Computed values

gas-phase reaction Al(dmap)(CH3)2 → Al(CH3N(CH3)CHCH(CH3)O)(CH3) + CH4, dmap: 1-dimethylamino-2-propoxide | transition-state theory on ωB97M(2)//PBE0-D3(BJ) with Lindemann falloff (remark: the same calculation in ωB97M-V missed its lab check on main-group rates) | log10 of the first-order rate constant in s⁻¹ at 300 °C under 100 Pa of N2 -11.4
organosilicate glass (SiCOH) with 25% of its bridges as Si-CH2-Si (Si32C16O48H32 model), reaction Si-O + HF → Si-F + H-O of one molecule with one Si-O bond, 3 typical bonds, averaged | rev-vdW-DF2 on r2SCAN+rVV10 geometries (remark: the same calculation in r2SCAN+rVV10 missed its lab check on reaction energies; the glass is a bond-switching model) | ΔEr with respect to the isolated gas molecule and the empty glass host (exothermic if < 0) 0.42 eV
Cl-adsorbed Cu(110) (θ = 5.6 Cl/nm², initially adsorbate-free surface), removal of one surface atom as Cu(g), 0.72 nm² supercell | RPBE//r2SCAN+rVV10 (remark: not checked against measurements; an upper bound) | removal energy at the easiest site found, with any ligands taken from the surface 3.49 eV
As1 In1, C(In) center, q = +1, defect density 1×10²⁰ cm⁻³, without phonon-carrier scattering | HSE06 (partly with r2SCAN force constants) + T-matrix and Boltzmann transport (remark: the same calculation in r2SCAN missed its lab check on dopants that give free carriers; from a small supercell, whose images affect the defect strongly) | mode-averaged phonon scattering rate at 0.5 THz due solely to defect-induced mass disorder 0.042 ns⁻¹ | mode-averaged phonon scattering rate at 1 THz due solely to defect-induced mass disorder 0.80 ns⁻¹ | mode-averaged phonon scattering rate at 1.5 THz due solely to defect-induced mass disorder 6.9 ns⁻¹ | mode-averaged phonon scattering rate at 2 THz due solely to defect-induced mass disorder 43 ns⁻¹
Langmuir–Hinshelwood reaction of Co(acac)2 with atomic oxygen to give Co(CH3C(O)CHC(CH2)O)(acac)* and OH* on the Co(0001) facet, acac: acetylacetonate | rev-vdW-DF2 (remark: the barrier may be too low, as DFT didn't follow the whole path) | breaking C-H bond distance at the TS 1.45 Å | r(H···O) of the newly forming bond in the transition structure 1.16 Å | TS imaginary mode frequency with a frozen slab (absolute value) 1068 1/cm | net Bader charge of the adsorbate at the transition state -1.97 e | zero-point vibrational energy correction to the forward reaction barrier -0.14 eV
one chlorine atom incorporated on the niobium sublattice of NbSi2 at 1.2 Å below the silicon-terminated (10-12) face, Cl displaced from the lattice site after relaxation | BEEF-vdW on rescaled rev-vdW-DF2 geometries (remark: the same calculation in rev-vdW-DF2 missed its lab check on pure metals; a host atom moved far off its site; metastable, as the impurity lies lower away from the site) | formation energy of substitutional Cl on the Nb site relative to HCl(g) − 1/2 H2(g) and Nb(s) 1.89 eV | energy of the impurity at this site relative to the same kind of site 4.1 Å deep (negative means more stable here) -4.08 eV
solid Al(C2H6Te)Cl3 (C2H6Te has SMILES C[Te]C), molecular crystal, space group Pbcm, 4 formula units per primitive cell | rev-vdW-DF2 | mass density 2.278 g/cm³ | shortest lattice parameter 6.219 Å | median(a, b, c) 10.425 Å | longest unit-cell edge 13.090 Å | wavenumber of the lowest-lying optical phonon at the Brillouin zone center 7 1/cm
amorphous Si3N4 with 4.3 NH2 and 4.3 NH per nm², reaction N-H* + SiPh(OMe)3 → N-SiPh(OMe)2* + MeOH (SiPh(OMe)3 = trimethoxy(phenyl)silane), 1.16 nm² cell | r2SCAN+rVV10 (remark: not checked against measurements; its edge-sharing tetrahedra may be unusually reactive; one patch of a glass that a learned potential made; the slab has a lower form) | reaction energy to the adsorbed products, relative to the separated reactants -0.64 eV | reaction energy from the separated reactants to the separated products -0.40 eV | desorption energy E_des of the gas-phase product 0.24 eV
an N vacancy near the interface of Si3N4 on the polar faces of Al0.25Ga0.75N, 0.8 Å into the Al0.25Ga0.75N from interface 2, the N face, (000-1), of Al0.25Ga0.75N against Si3N4, at a site bonded to 3 Ga + 1 Si | r2SCAN (remark: one site in one model; not converged with the cell's size; the same calculation in HSE06 missed its lab check) | defect effective U parameter centered on charge state -2 0.25 eV
amorphous SiO2 with a surface OH density of 4.1 nm⁻², band of the Mo-Cl stretch of Cl bonded to Mo (mixed with the skeletal bend at Si bonded to four O; skeletal bend at Mo bonded to four Cl and two O; 2 modes per cell) at the reacting site before the step O-H* + O-MoCl4* → (O)2MoCl3* + HCl (earlier: MoCl5 binds at O-H and loses Cl as HCl), 1.5 nm² surface cell | r2SCAN+rVV10 (remark: such values missed their lab check in r2SCAN+rVV10; one small patch, and a learned potential made the glass; less sure, as it couples to atoms that were held) | harmonic freq. (intensity-weighted avg.) 424 1/cm | harmonic frequency with H replaced by D 418 1/cm
SiBr2* dissociation into SiBr* and Br* on Si-terminated C54 TiSi2(111) with 17.6 Si adatoms per nm², supercell area of 1.36 nm² | harmonic transition-state theory on r2SCAN+rVV10//rev-vdW-DF2 (remark: the same calculation in rev-vdW-DF2 missed its lab check on clean surfaces' barriers; the surface itself rearranges; the layer rearranges into a lower form than its reference; the layer has a lower arrangement that the search missed; the barrier may be far too high, as the path may not begin at the reactant's lowest pose; the search may have missed a lower arrangement of the layer) | base-10 logarithm of the forward reaction rate constant in s⁻¹ at 200 °C 8.1 | base-10 logarithm of the forward reaction rate constant in s⁻¹ at 300 °C 8.9 | base-10 logarithm of the forward reaction rate constant in s⁻¹ at 400 °C 9.4 | log10 of the reverse rate coefficient in s⁻¹ per surface site at 300 °C, for unit coverages of the reacting species 5.9
AlHF* dissociation to AlF* + H* at the (110) surface of tungsten | harmonic transition-state theory on RPBE//rev-vdW-DF2 | base-10 logarithm of the forward reaction rate constant in s⁻¹ at 200 °C 12.7 | base-10 logarithm of the forward reaction rate constant in s⁻¹ at 300 °C 12.8 | base-10 logarithm of the forward reaction rate constant in s⁻¹ at 400 °C 12.9 | log10 of the reverse rate coefficient in s⁻¹ per surface site at 300 °C, for unit coverages of the reacting species 11.4